W4CoAg (R-3m) / EAM (force field) (remark: doubtful: it relaxed to a cell whose proportions differ from the given one's by over 8%) / B0: 223 GPa
Al3InP4 (P-43m), +1% uniaxial strain along [001], other dimensions held / PBEsol / mean nearest-neighbor separation: 2.404 Å / d_min(Al–first shell): 2.388 Å / longest Al bond length in the first coordination shell: 2.388 Å
NbTi3Si2Ge2 (Pmmm) / PBEsol / longest Si bond length in the first coordination shell: 2.928 Å
Hf2AlC3 (P-3m1) / PBEsol / near-Fermi-level density of states (DOS, window half-width ≈ 0.2 eV): 0.446 states/eV per atom
PtSSe (P-3m1), P-3m1 ordering, 25% unlike pairs / PBE+D3(BJ) / near-Fermi-level density of states (DOS, window half-width ≈ 0.4 eV): 0.194 states/eV per atom
CsNS (Amm2) / PBEsol / near-Fermi-level density of states (DOS, window half-width ≈ 0.2 eV): 0.852 states/eV per atom / average electron speed at the Fermi level: 3.182 10⁵ m/s
Ga6SbBi5 (Cm), ε_[010] = -3%, uniaxial / r2SCAN (remark: doubtful) / near-Fermi-level density of states (DOS, window half-width ≈ 0.4 eV): 0.060 states/eV per atom
In2PSb (R3m) / PBE / unit-cell edge length a: 4.449 Å / cell parameter along the c axis: 21.91 Å / density: 5.071 g/cm3 / mean nearest-neighbor separation: 2.659 Å
MgZn2O3 (I-4m2), +2.4% equibiaxial strain in (001) / SevenNet-l3i5 (machine-learned potential) / average volume per atom: 12.4 A^3/atom
Nb2CGa MAX phase (P63/mmc) / SevenNet-0 (machine-learned potential) (remark: without LO-TO splitting) / top zone-centre optical mode: 601 cm^-1
InAlPSb (Pmm2) / PBE / E_form: -0.23 eV per atom
SrCaVO4 (I4mm) / PBEsol / net spin moment: 0.12 μB/atom
Ba2ZrPbO6 (P4/mmm), -0.5% equibiaxial strain in (110) / vdW-DF-C09 / average volume per atom: 15.2 A^3/atom
TaNbAl6 (C2/m), at 8 GPa / MACE-MPA-0 (machine-learned potential) / average volume per atom: 14.7 A^3/atom
SnZrS4, sheet / HSE06@PBE / calculated smallest direct gap: 1.867 eV
WMoSe4 (P-6m2) / rev-vdW-DF2 / softest optical mode frequency at q = 0 (negative if unstable): 24.05 cm^-1